Simulation summary

| Crystal | Space group | Functional | Result |
|---|---|---|---|
| ZrTi$_4$Co intermetallic | #123 | DFT (PBEsol) | cell parameter a 2.952 Å; unit cell dimension c 11.12 Å; theoretical density 5.857 g/cm^3; average nearest-neighbor distance 2.698 Å; shortest interatomic distance 2.556 Å |
| AuSiAs | #1 | DFT (r2SCAN) | cell parameter a 4.812 Å; unit-cell edge length b 4.818 Å; unit cell dimension c 6.239 Å |